Simulation summary

According to PBEsol+D3(BJ), Al1 O1 P1 Se1 Te2 in #1 (remark: doubtful: it includes the strain energy of another functional's geometry) has an energy of mixing from AlPOSe3 and AlPOTe3 in the P1 structure of 10.71 meV/atom.